Simulation summary

According to PET-OMat-S+D3(BJ) (machine-learned potential), BeZn2S3 (space group #160) has an elastic constant C44 of 33.33 GPa, a Poisson's ratio (Hill average) of 0.292, a longitudinal speed of sound in a polycrystal of 5.992 km/s, a transverse speed of sound in a polycrystal of 3.245 km/s and an elastic Debye temperature of 414.5 K.
According to PET-OMAD-S (machine-learned potential), Ca3Sr3As4P2 (space group #189) has an elastic constant C44 of 29.53 GPa, a Poisson's ratio (Hill average) of 0.269, a longitudinal speed of sound in a polycrystal of 4.588 km/s, a transverse speed of sound in a polycrystal of 2.579 km/s and an elastic Debye temperature of 285.2 K.
At the PET-MAD-S 1.6 (machine-learned potential) level, BaSrCuGe (space group #160) shows an elastic constant C44 of 2.03 GPa and a Poisson's ratio (Hill average) of 0.296.
According to PET-OMat-S+D3(BJ) (machine-learned potential), SrGaAlTe4 (space group #125) has an elastic constant C44 of 18.51 GPa, a Poisson's ratio (Hill average) of 0.245, a longitudinal speed of sound in a polycrystal of 3.100 km/s, a transverse speed of sound in a polycrystal of 1.801 km/s and an elastic Debye temperature of 187.8 K.
According to GFN1-xTB (tight binding), Ga3BP4 (space group #115) has an elastic constant C44 of 52.55 GPa, a Poisson's ratio (Hill average) of 0.276, a Vickers hardness (empirical estimate) of 6.707 GPa, a longitudinal speed of sound in a polycrystal of 6.308 km/s, a transverse speed of sound in a polycrystal of 3.509 km/s and an elastic Debye temperature of 430.1 K.
According to PET-OMat-S (machine-learned potential), CoRhPt4Al6 (space group #139) has an elastic constant C44 of 76.17 GPa, a Poisson's ratio (Hill average) of 0.358, a longitudinal speed of sound in a polycrystal of 4.470 km/s, a transverse speed of sound in a polycrystal of 2.102 km/s and an elastic Debye temperature of 291.1 K.
At the PET-OMat-S (machine-learned potential) level, Nb3Co2Mg3 (space group #189) shows an elastic constant C44 of 62.90 GPa, a Poisson's ratio (Hill average) of 0.298, a longitudinal speed of sound in a polycrystal of 5.797 km/s, a transverse speed of sound in a polycrystal of 3.111 km/s and an elastic Debye temperature of 404.1 K.
At the SevenNet-0 (machine-learned potential) level, MgBeGeSiAs4 (space group #82) shows an elastic constant C44 of 24.07 GPa, a Poisson's ratio (Hill average) of 0.353, a longitudinal speed of sound in a polycrystal of 4.699 km/s, a transverse speed of sound in a polycrystal of 2.236 km/s and an elastic Debye temperature of 266.4 K.
At the Stillinger-Weber (force field) level, Hg2Zn3S3Te2 (space group #160) shows an elastic constant C44 of 22.19 GPa, a Poisson's ratio (Hill average) of 0.354, a longitudinal speed of sound in a polycrystal of 4.348 km/s, a transverse speed of sound in a polycrystal of 2.065 km/s and an elastic Debye temperature of 236.7 K.
According to r2SCAN, Zn2SnS2Se (space group #156) (remark: doubtful: the cell is unstable against strain in DFT) has an elastic constant C44 of 3.17 GPa and a Poisson's ratio (Hill average) of 0.298.
According to LDA, RbBaSb (space group #194) has an elastic constant C44 of 13.00 GPa, a Poisson's ratio (Hill average) of 0.308, a longitudinal speed of sound in a polycrystal of 2.879 km/s, a transverse speed of sound in a polycrystal of 1.516 km/s and an elastic Debye temperature of 150.2 K.
At the HSE03 level, MgRhCuSn (space group F-43m) shows an elastic constant C44 of 74.72 GPa and a Poisson's ratio (Hill average) of 0.357.
At the PET-OMat-S (machine-learned potential) level, BaMnCoP2 (space group #119) shows an elastic constant C44 of 40.04 GPa, a Poisson's ratio (Hill average) of 0.244, a longitudinal speed of sound in a polycrystal of 5.065 km/s, a transverse speed of sound in a polycrystal of 2.949 km/s and an elastic Debye temperature of 368.8 K.
At the PET-MAD-S 1.6 (machine-learned potential) level, Mg2Cd3SSe4 (space group #160) shows an elastic constant C44 of 14.88 GPa, a Poisson's ratio (Hill average) of 0.350, a longitudinal speed of sound in a polycrystal of 4.017 km/s, a transverse speed of sound in a polycrystal of 1.931 km/s and an elastic Debye temperature of 215.3 K.
According to CHGNet 0.3.0 (machine-learned potential), RbNiSbF6 (space group P3) has an elastic constant C44 of 5.92 GPa, a Poisson's ratio (Hill average) of 0.314, a longitudinal speed of sound in a polycrystal of 2.674 km/s, a transverse speed of sound in a polycrystal of 1.394 km/s and an elastic Debye temperature of 174.4 K.
At the PET-MAD-S 1.6 (machine-learned potential) level, Zr2W3N5 (space group #187) shows an elastic constant C44 of 134.9 GPa, a Poisson's ratio (Hill average) of 0.255, a longitudinal speed of sound in a polycrystal of 6.124 km/s, a transverse speed of sound in a polycrystal of 3.514 km/s and an elastic Debye temperature of 523.4 K.
According to PBEsol, Cs2Na2OI2 (space group #139) has an elastic constant C44 of 1.42 GPa, a highest zone-centre vibration of the computed cell of 293.0 cm⁻¹ and a Poisson's ratio (Hill average) of 0.317.
At the PBEsol level, Mg4GeSn (space group #166) shows an elastic constant C44 of 34.75 GPa, a Poisson's ratio (Hill average) of 0.228, a longitudinal speed of sound in a polycrystal of 5.151 km/s, a transverse speed of sound in a polycrystal of 3.057 km/s and an elastic Debye temperature of 352.1 K.
According to SevenNet-0 (machine-learned potential), InAl4Sb3As2 (space group #160) has an elastic constant C44 of 17.72 GPa, a Poisson's ratio (Hill average) of 0.326, a Vickers hardness (empirical estimate) of 2.945 GPa, a longitudinal speed of sound in a polycrystal of 4.207 km/s, a transverse speed of sound in a polycrystal of 2.136 km/s and an elastic Debye temperature of 232.9 K.
At the PET-OMAD-S (machine-learned potential) level, V4NbC4 (space group #87) shows an elastic constant C44 of 123.9 GPa, a Poisson's ratio (Hill average) of 0.239, a longitudinal speed of sound in a polycrystal of 8.546 km/s, a transverse speed of sound in a polycrystal of 5.003 km/s and an elastic Debye temperature of 764.9 K.
At the PET-OMAD-S (machine-learned potential) level, TaNbN2 (space group P-62m) shows an elastic constant C44 of 189.1 GPa, a Poisson's ratio (Hill average) of 0.238, a longitudinal speed of sound in a polycrystal of 6.950 km/s, a transverse speed of sound in a polycrystal of 4.077 km/s and an elastic Debye temperature of 611.6 K.
According to MACE-MPA-0 (machine-learned potential), WNi3 (space group #139) has an elastic constant C44 of 141.9 GPa, a Poisson's ratio (Hill average) of 0.313, a longitudinal speed of sound in a polycrystal of 5.665 km/s, a transverse speed of sound in a polycrystal of 2.956 km/s and an elastic Debye temperature of 429.5 K.
At the GFN1-xTB (tight binding) level, Pb4CdTe5 (space group #139) shows an elastic constant C44 of 10.83 GPa, a Poisson's ratio (Hill average) of 0.320, a longitudinal speed of sound in a polycrystal of 3.766 km/s, a transverse speed of sound in a polycrystal of 1.939 km/s and an elastic Debye temperature of 208.0 K.
According to PET-MAD-S 1.6+D3(BJ) (machine-learned potential), ZnMoN2 (space group #194) has an elastic constant C44 of 80.07 GPa, a Poisson's ratio (Hill average) of 0.295, a longitudinal speed of sound in a polycrystal of 7.575 km/s, a transverse speed of sound in a polycrystal of 4.085 km/s and an elastic Debye temperature of 638.4 K.
According to PET-OMAD-S (machine-learned potential), Nb3Ru2Mo2 (space group R-3m) has an elastic constant C44 of 74.73 GPa, a Poisson's ratio (Hill average) of 0.351, a longitudinal speed of sound in a polycrystal of 5.656 km/s, a transverse speed of sound in a polycrystal of 2.711 km/s and an elastic Debye temperature of 363.2 K.
At the HSE06 level, AgCuSn2 (space group P4/mmm) shows an elastic constant C44 of -7.41 GPa.
According to PET-MAD-S 1.6 (machine-learned potential), Hg2SiTe4 (space group I-42m) has an elastic constant C44 of 19.54 GPa, a Poisson's ratio (Hill average) of 0.298, a longitudinal speed of sound in a polycrystal of 2.509 km/s, a transverse speed of sound in a polycrystal of 1.347 km/s and an elastic Debye temperature of 137.2 K.
According to SevenNet-0 (machine-learned potential), LaCuAl (space group #189) has an elastic constant C44 of 20.20 GPa, a Poisson's ratio (Hill average) of 0.379, a longitudinal speed of sound in a polycrystal of 3.831 km/s, a transverse speed of sound in a polycrystal of 1.692 km/s and an elastic Debye temperature of 204.6 K.
At the PBEsol level, Y3Sc3CuSi2 (space group #189) shows an elastic constant C44 of 54.17 GPa, a Poisson's ratio (Hill average) of 0.305, a longitudinal speed of sound in a polycrystal of 5.265 km/s, a transverse speed of sound in a polycrystal of 2.788 km/s and an elastic Debye temperature of 332.4 K.
According to SevenNet-l3i5 (machine-learned potential), TiPtO4 (space group I41md) has an elastic constant C44 of 82.24 GPa, a Poisson's ratio (Hill average) of 0.355, a longitudinal speed of sound in a polycrystal of 6.483 km/s, a transverse speed of sound in a polycrystal of 3.076 km/s and an elastic Debye temperature of 461.2 K.
At the PET-OMat-S (machine-learned potential) level, NaAgCdSiTe4 (space group #82) shows an elastic constant C44 of 9.71 GPa, a Poisson's ratio (Hill average) of 0.379, a longitudinal speed of sound in a polycrystal of 2.896 km/s, a transverse speed of sound in a polycrystal of 1.279 km/s and an elastic Debye temperature of 132.4 K.
According to PBEsol, Hg3SSeTe (space group #156) has an elastic constant C44 of 11.84 GPa, a Poisson's ratio (Hill average) of 0.372, a longitudinal speed of sound in a polycrystal of 2.920 km/s, a transverse speed of sound in a polycrystal of 1.319 km/s and an elastic Debye temperature of 143.4 K.